[HSE06 on r²SCAN geometries] low-density a-InGaZnO₄ (ρ = 5.53 g/cm³), O atom (bonded to 2 In and 1 Ga; 3.62 Å from the defect) at interstitial H (charge +1; as a hydroxyl; nearest metals Zn at 2.4 Å, In at 2.6 Å, In at 2.7 Å, Ga at 2.9 Å and In at 3.4 Å) (remark: such values missed their lab check; a learned potential made the glass; includes a lasting rearrangement of the glass): ¹⁷O QCC (C_Q) = 5.32 MHz
[r²SCAN+rVV10] H2S adsorbed on amorphous SiO2 with 4.1 Si-CH3 per nm², coverage 0.69 per nm², intact (remark: not checked against measurements; one small patch, and a learned potential made the glass): adsorption energy E_ads (negative = exothermic) = -0.36 eV